Calculated properties

Within r2SCAN with HSE06's shift, non-crystalline Ga₀.₁₄Ge₀.₃₁Si₀.₁₉Te₀.₃₆ (remark: a learned potential made the glass; this method failed a lab check: Tauc gap, between like materials) is found to have a calculated Tauc gap of 0.693 eV.